Simulation summary

β-Ga2O3:Pb (C2/m) with [Pb] = 3.2×10²¹ cm⁻³ (8.33% of the Ga sites), periodic array of neutral dopants, site beside 6 O, at the undoped r2SCAN lattice, site symmetry m, no spin-orbit coupling; HSE06 on r²SCAN geometries (remark: not checked against measurements); computed ⟨E⟩ − E_v of the minority-spin impurity band in the bandgap: 4.05 eV; computed offset from the valence band maximum to the lower edge of the minority-spin in-gap dopant band: 3.19 eV; computed highest energy of the dopant-induced gap band in the minority spin channel with respect to the VBM: 4.32 eV; percentage occupancy of the spin-down (minority) impurity band in the gap: 0.0 %; proportion of the impurity-induced minority-spin gap states residing on lead: 40 %; contribution of the atoms neighboring Pb to the minority-spin in-gap impurity band: 47 %